Simulation summary

MACE-MPA-0 (machine-learned potential) predicts that tetragonal V<sub>2</sub>PdGa (P4/mmm) has a lowest zone-centre optic mode frequency (negative when imaginary) of 110.6 cm⁻¹.
PET-OMat-S (machine-learned potential) gives Cu2HgZrSe2Te2 (Fmm2) (+2% biaxial strain in the (100) plane) a lowest zone-centre optic mode frequency (negative when imaginary) of 28.49 cm⁻¹.
PET-OMat-S (machine-learned potential) gives tetragonal ordered FeSi<sub>0.5</sub>Ge<sub>0.5</sub> (P4/mmm) a lowest zone-centre optic mode frequency (negative when imaginary) of 169.7 cm⁻¹.
PBEsol gives Rh2CdHg3 (Cmmm) (+3% uniaxial strain along [010]) a lowest zone-centre optic mode frequency (negative when imaginary) of 60.21 cm⁻¹.
PET-OMat-S (machine-learned potential) gives tetragonal MoZnAl<sub>2</sub> (I-4m2) a lowest zone-centre optic mode frequency (negative when imaginary) of 141.9 cm⁻¹.
SG4 gives Ga2Al3As5 (R3m) a lowest zone-centre optic mode frequency (negative when imaginary) of 46.38 cm⁻¹.
PBEsol gives orthorhombic BaLaIr<sub>2</sub>Ge<sub>6</sub> (Amm2) a lowest zone-centre optic mode frequency (negative when imaginary) of 79.92 cm⁻¹.
LDA gives trigonal CsScS<sub>2</sub> (P-3m1) a lowest zone-centre optic mode frequency (negative when imaginary) of 64.27 cm⁻¹.
SevenNet-l3i5+D3(BJ) (machine-learned potential) predicts that cyclohexasulfur (S) (remark: doubtful: it relaxed to a cell whose proportions differ from the given one's by over 8%) has a lowest zone-centre optic mode frequency (negative when imaginary) of 54.55 cm⁻¹.
PBEsol predicts that Pt2NiAl3 (R3m) (+1% biaxial strain in the (11-20) plane) has a lowest zone-centre optic mode frequency (negative when imaginary) of 71.36 cm⁻¹.
r2SCAN gives MgCdO2 (I-42d) a lowest zone-centre optic mode frequency (negative when imaginary) of 101.9 cm⁻¹, a mean phonon thermal conductivity κ<sub>ph</sub> at a temperature of 300 K of 13.01 W/m·K and a directionally averaged lattice thermal conductivity at 300 K without isotope scattering of 13.57 W/m·K.
SevenNet-0 (machine-learned potential) predicts that cubic LiCu<sub>3</sub> (Pm-3m) has a lowest zone-centre optic mode frequency (negative when imaginary) of 170.2 cm⁻¹.